1. F-terminated m-HfO$_{2}$(-111) (18.3 F nm⁻²), ligand transfer F* + SiHCl(CH3)2 → Cl* + SiHF(CH3)2, which hands Cl to a top Hf atom (originally bonded to 5 F and 3 O), 1.31 nm^2 surface supercell: ωB97M-V//r2SCAN+rVV10 (remark: not checked against measurements; the ligand ends on another atom; the starting site has a lower form; the surface is metastable, as it has a lower form) ΔE$_{rxn}$ (separated reactants → separated products) 0.03 eV
2. the reaction cyclo[C(O)CCHCH2CCHCHCH2]* → cyclo[C(O)CCHCHCCHCHCH2]* + H* on Rh(211): RPBE//rev-vdW-DF2 (remark: not checked against measurements) surface reaction energy ΔE, each adsorbate in its own cell -0.13 eV
3. AlH(N(CH$_{3}$)$_{3}$)* decomposition to AlH* and N(CH$_{3}$)$_{3}$* over Ru(0001): optB88-vdW//rev-vdW-DF2 (remark: this method puts whole depositions too far uphill) surface reaction energy ΔE, each adsorbate in its own cell 0.45 eV
4. reaction Ti(N(CH3)2)(Cp)* → Ti(N(CH3)2)* + (Cp)* on Al-terminated Al3Ti(110): r2SCAN+rVV10//rev-vdW-DF2 (remark: this method puts whole depositions too far uphill; the program warned about an electronic state) surface reaction energy ΔE, each adsorbate in its own cell 1.51 eV
5. AlCl* dissociation to Al* and Cl* on the Mo(321) surface: r2SCAN+rVV10//rev-vdW-DF2 (remark: this method puts whole depositions too far uphill) surface reaction energy ΔE, each adsorbate in its own cell -0.50 eV
6. the reaction SiH2Cl2* → SiH2Cl* + Cl* on W(110): rev-vdW-DF2 (remark: not checked against measurements) surface reaction energy ΔE, each adsorbate in its own cell -0.81 eV
7. Mo(NH$_{3}$)(CO)$_{3}$* → Mo(NH$_{2}$)(CO)$_{3}$* + H* on the Mo/N-terminated β-Mo$_{2}$N(001) surface: rev-vdW-DF2 (remark: this method puts whole depositions too far uphill) surface reaction energy ΔE, each adsorbate in its own cell -0.26 eV
8. amorphous SiO2 with 4.1 OH per nm², reaction O-H* + Si(nPr)Cl3 → O-Si(nPr)Cl2* + HCl (Si(nPr)Cl3 = trichloro(propyl)silane), 1.45 nm² cell: optB88-vdW//r2SCAN+rVV10 (remark: not checked against measurements; one patch of a glass that a learned potential made; the slab has a lower form) ΔE, separated reactants → adsorbed products -1.16 eV, ΔE$_{rxn}$ (separated reactants → separated products) -0.62 eV, annealed-surface reaction energy, separated reactants to separated products -0.78 eV, E$_{des}$ of the gaseous product 0.54 eV
9. elementary step CH$_{2}$CHCHCO* + * → CH$_{2}$CHCH* + CO* on Ir(211): optB88-vdW//rev-vdW-DF2 (remark: not checked against measurements) surface reaction energy ΔE, each adsorbate in its own cell -1.12 eV
10. Langmuir–Hinshelwood step acac(a) + N$_{2}$H$_{4}$(a) → Hacac(a) + NH$_{2}$NH(a) over Cu(111), Hacac: acetylacetone (enol), acac: acetylacetonate: optB88-vdW//rev-vdW-DF2 (remark: not checked against measurements) surface reaction energy ΔE, each adsorbate in its own cell 0.02 eV
11. elementary step Co(CO)$_{4}$* + * → Co(CO)$_{3}$* + CO* on Co(0001): optB88-vdW//rev-vdW-DF2 (remark: this method puts whole depositions too far uphill; a ligand is bound by another atom than usual) surface reaction energy ΔE, each adsorbate in its own cell -0.14 eV
12. amorphous Si$_{3}$N$_{4}$ film surface with NH$_{2}$ and NH site densities of 4.3 and 4.3 nm⁻², respectively, reaction [C3H4F3S]* + MoO2Cl2 → Cl* + [C3H4F3S]MoO2Cl at a full inhibitor layer of CF3C2H4SH (bound by CF3C2H4SH + NH2* → C3H4SF3* + NH3; 3.4 per nm²), less one molecule per cell,, simulation cell cross-section 1.16 nm²: optB88-vdW//r2SCAN+rVV10 (remark: not checked against measurements; its edge-sharing tetrahedra may be unusually reactive; one patch of a glass that a learned potential made; the reference layer relaxed to a lower form; the slab has a lower form) ΔE$_{rxn}$ (separated reactants → separated products) 0.52 eV
13. otherwise clean Si(001)-2×1 with its in-plane lattice constant strained by −1.5%, reaction BH2* → BH* + H* (decomposition of an adsorbed fragment; the group's H moves to a surface Si atom that is three or more bonds from its site, and its B atom bonds to a surface Si atom that is two bonds from its site) at the two atoms of one dimer (Si-BH2 and Si-H), periodic surface cell, 2.29 nm²: r2SCAN+rVV10 (remark: not checked against measurements; the initial surface has a lower form; the surface rearranged as it relaxed) reaction energy to the product, at the best site found -1.15 eV
14. the reaction CH3CH2CH3* → CH3CH2CH2* + H* on Si-terminated NbSi2(10-12): RPBE//rev-vdW-DF2 (remark: not checked against measurements) surface reaction energy ΔE, each adsorbate in its own cell -0.06 eV
15. the reaction HCHO* → HCO* + H* on Co/Si-terminated CoSi(100): r2SCAN+rVV10//rev-vdW-DF2 (remark: not checked against measurements; the slab's lower magnetic state isn't used) surface reaction energy ΔE, each adsorbate in its own cell 0.15 eV
16. decomposition of surface-bound SiBr$_{2}$CH$_{3}$ to surface-bound CH$_{3}$ and SiBr$_{2}$ on silicon-terminated TaSi$_{2}$(10-12): optB88-vdW//rev-vdW-DF2 (remark: not checked against measurements) surface reaction energy ΔE, each adsorbate in its own cell 0.15 eV
17. reaction Ni(acac)2* → Ni(acac)* + acac* on Ni/Si-terminated NiSi(111), acac: acetylacetonate: RPBE//rev-vdW-DF2 (remark: this method puts whole depositions too far uphill; an adsorbed state has a lower form, perhaps behind a barrier) surface reaction energy ΔE, each adsorbate in its own cell -2.45 eV
18. loss of one N(CH$_{3}$)$_{2}$ ligand from Al(N(CH$_{3}$)$_{2}$)3F* to form Al(N(CH$_{3}$)$_{2}$)2F* + N(CH$_{3}$)$_{2}$* on the Al-terminated RuAl(100) facet: rev-vdW-DF2 (remark: this method puts whole depositions too far uphill) surface reaction energy ΔE, each adsorbate in its own cell -0.35 eV
19. InGaZnO$_{4}$ glass, reaction In-O + H2O → In-OH + H-O of one molecule with one In-O bond, lowest value found among bonds of this type: r2SCAN on r2SCAN+rVV10 geometries (remark: the same calculation in r2SCAN+rVV10 missed its lab check on reaction energies; a learned potential made the glass; the search is unsure in glasses with a metal; the attacked bond doesn't fully break) ΔE$_{r}$ with respect to the isolated gas molecule and the empty glass host (exothermic if < 0) -0.51 eV
20. the reaction Ti(NH2)I4* + H* → Ti(NH2)I3* + HI* on N/Ti-terminated TiN(100): RPBE//rev-vdW-DF2 (remark: this method puts whole depositions too far uphill) surface reaction energy ΔE, each adsorbate in its own cell 0.20 eV
21. Si0.5Ge0.5(100)-(2×1), with one Cl on each dimer atom, reaction Cl* + SiH2Cl2 → H* + SiHCl3, 1.22 nm² cell: ωB97M-V//r2SCAN+rVV10 (remark: not checked against measurements; one random arrangement of the alloy) ΔE, separated reactants → adsorbed products -0.69 eV, ΔE$_{rxn}$ (separated reactants → separated products) -0.33 eV, E$_{des}$ of the gaseous product 0.36 eV
22. reaction Ir(acac)(CO)2* + H* → Ir(CO)2* + Hacac* on Si-terminated IrSi(011) (axes b < a < c), Hacac: acetylacetone (enol), acac: acetylacetonate: r2SCAN+rVV10//rev-vdW-DF2 (remark: this method puts whole depositions too far uphill) surface reaction energy ΔE, each adsorbate in its own cell -0.78 eV
23. the reaction CHCHC* → CHC* + CH* on Si-terminated TiSi(210) (axes b < c < a): RPBE//rev-vdW-DF2 (remark: not checked against measurements) surface reaction energy ΔE, each adsorbate in its own cell 0.66 eV
24. Al(C$_{2}$H$_{5}$)Cl$_{2}$_ads → Al(C$_{2}$H$_{5}$)Cl_ads + Cl_ads on aluminum-terminated Al$_{3}$Ta(110): r2SCAN+rVV10//rev-vdW-DF2 (remark: this method puts whole depositions too far uphill) surface reaction energy ΔE, each adsorbate in its own cell 0.53 eV
25. reaction HI* → H* + I* on N-terminated ε-TaN(10-11): rev-vdW-DF2 (remark: not checked against measurements) surface reaction energy ΔE, each adsorbate in its own cell -2.51 eV
26. reaction cyclo[CH(SiH3)CHCHCHCH]* → cyclo[CH(SiH2)CHCHCHCH]* + H* on Si/Ti-terminated C54-TiSi2(131) (axes a < b < c): r2SCAN+rVV10//rev-vdW-DF2 (remark: not checked against measurements; an adsorbate has partly split) surface reaction energy ΔE, each adsorbate in its own cell -0.12 eV
27. dissociation of adsorbed CH$_{3}$CH$_{2}$CH$_{2}$ into CH$_{3}$CH$_{2}$CH* and H* on Al-terminated θ-CuAl$_{2}$(001): RPBE//rev-vdW-DF2 (remark: not checked against measurements) surface reaction energy ΔE, each adsorbate in its own cell 0.21 eV
28. reaction Hf(N(CH3)2)3(NH2)* → Hf(N(CH3)2)3* + NH2* on Hf/N-terminated HfN(100): optB88-vdW//rev-vdW-DF2 (remark: this method puts whole depositions too far uphill; the program warned about an electronic state) surface reaction energy ΔE, each adsorbate in its own cell 0.83 eV
29. otherwise H-covered Ge(110), reaction Br* + H* → HBr(g) (recombinative desorption) at two bonded surface atoms (Ge-Br and Ge-H), 1.36 nm² cell: r2SCAN+rVV10 (remark: not checked against measurements) reaction energy to the separated products 2.30 eV, reaction energy ΔE before by-product desorption, products adsorbed 1.98 eV, desorption energy of the gas-phase product 0.33 eV